Formula  Case  Functional  Remark  Result
the gas-phase reaction Al(EtCp)(CH3)2 → Al(EtCp)(CH3) + CH3  -  r2SCAN-D4//PBE0-D3(BJ)  not checked against measurements  ΔH_rxn at 298 K 296.4 kJ mol⁻¹
gas-phase ligand exchange Pt(CH3)2(cod) + AlCl3 → Pt(CH3)(cod)Cl + Al(CH3)Cl2  cod: 1,5-cyclooctadiene  PW6B95-D3(BJ)//ωB97X-D3(BJ)  not checked against measurements  heat of reaction ΔH at 298 K 12.8 kJ mol⁻¹
gas-phase reaction cyclo[C(CH2CH3)(SiH3)CHCHCHCH] → cyclo[CH(CH2CH3)CHCHCHCH] + SiH2  -  ωB97M(2)//PBE0-D3(BJ)  not checked against measurements  ΔH_rxn at 298 K 246.4 kJ mol⁻¹
the gas-phase silylation RhCl(CO)2 + SiH2Cl2 → Rh(SiHCl2)(CO)2 + HCl  -  PBE0-D3(BJ)//ωB97X-D3(BJ)  not checked against measurements  heat of reaction ΔH at 298 K 7.8 kJ mol⁻¹
gas-phase reaction SiH2(CH3)2 → SiHCH3 + CH4  -  PBE0-D3(BJ)  not checked against measurements  ΔH_rxn at 298 K 232.1 kJ mol⁻¹; reaction entropy at 298 K and 1 bar 150 J/(mol K)
the gas-phase reaction Si(CH3)2(N(CH3)2)2 + SiF(OH)(OSiH3)2 → Si(CH3)2(N(CH3)2)(OSiF(OSiH3)2) + HN(CH3)2  second reactant: a molecular model of a silanol beside a fluoride; surface modeled: silica  ωB97M-V//ωB97X-D3(BJ)  not checked against measurements  heat of reaction ΔH at 298 K -81.6 kJ mol⁻¹; Gibbs free energy change for the reaction at 100 °C and 1 bar -65.4 kJ mol⁻¹; Gibbs free energy change for the reaction at 200 °C and 1 bar -61.6 kJ mol⁻¹; Gibbs free energy change for the reaction at 300 °C and 1 bar -57.9 kJ mol⁻¹; Gibbs free energy change for the reaction at 400 °C and 1 bar -54.2 kJ mol⁻¹
the gas-phase oxidative addition IrCp + SiH2Cl2 → Ir(SiH2Cl)CpCl  -  r2SCAN-D4//ωB97X-D3(BJ)  the same calculation in ωB97M-V missed its lab check on transition metals' reaction enthalpies; strong spin-orbit coupling is left out  heat of reaction ΔH at 298 K -321.6 kJ mol⁻¹
gas-phase formation of ZnH(CH₃) and BH₂CH₃ from Zn(CH₃)₂ and BH₃ via ligand exchange  -  r2SCAN-D4//ωB97X-D3(BJ)  not checked against measurements  heat of reaction ΔH at 298 K -31.5 kJ mol⁻¹
the gas-phase reaction CH3NCH2 → CH2N + CH3  -  ωB97M(2)//PBE0-D3(BJ)  -  ΔH_rxn at 298 K 309.4 kJ mol⁻¹
the gas-phase reaction AlCl3 + H2S → AlCl2(SH) + HCl  -  CCSD(T)//PBE0-D3(BJ)  not checked against measurements  heat of reaction at 298 K (ΔH, negative if exothermic) 41.3 kJ mol⁻¹
gas-phase reaction IrCp(chd) + NH3 → Ir(NH2)(chd) + CpH  chd: 1,3-cyclohexadiene  ωB97M-V//PBE0-D3(BJ)  not checked against measurements  heat of reaction at 298 K (ΔH, negative if exothermic) 198.6 kJ mol⁻¹; ΔG_r at 298 K and 1 bar 186 kJ mol⁻¹; ΔG_r at 500 K and 1 bar 177 kJ mol⁻¹; ΔG_r at 700 K and 1 bar 168 kJ mol⁻¹
gas-phase reaction Hf(N(CH3)2)3Cp + SiH3OH → Hf(N(CH3)2)3(OSiH3) + CpH  second reactant: a molecular model of a lone silanol, in its smallest model; surface modeled: silica  PBE0-D3(BJ)//ωB97X-D3(BJ)  not checked against measurements  heat of reaction ΔH at 298 K -14.8 kJ mol⁻¹
gas-phase reaction SiH3(NEt2) → SiH4 + EtN=CHMe  -  ωB97M(2)//PBE0-D3(BJ)  not checked against measurements  heat of reaction at 298 K (ΔH, negative if exothermic) 111.8 kJ mol⁻¹
gas-phase reaction WCl5 + Si(OOH)(OSiH3)3 → W(OOSi(OSiH3)3)Cl4 + HCl  second reactant: a molecular model of a hydroperoxide; surface modeled: silica  r2SCAN-D4//ωB97X-D3(BJ)  not checked against measurements; the new group bends back onto the metal, which a surface may not allow; strong spin-orbit coupling is left out  heat of reaction ΔH at 298 K -33.3 kJ mol⁻¹
gas-phase reaction MoCp(allyl)(CO)2 + NH3 → Mo(allyl)(NH2)(CO)2 + CpH  -  r2SCAN-D4//PBE0-D3(BJ)  not checked against measurements  heat of reaction at 298 K (ΔH, negative if exothermic) 187.6 kJ mol⁻¹
gas-phase reaction Mo(CH2CHCH2)4 → Mo(CH2CHCH2)2(CH2CHCH) + CH3CHCH2  -  RPBE//PBE0-D3(BJ)  not checked against measurements  ΔH_rxn at 298 K 54.6 kJ mol⁻¹